Calculated properties

formula & space group & method & remark & result \\
\hline
Ag2GaAlO4 & #82 & r²SCAN & signs depend on the cell's orientation & NLO coefficient d14 -24.7 pm/V; NLO coefficient d31 -1.49 pm/V \\
Li4As2O7 & #2 & r²SCAN & - & static dielectric constant 5 \\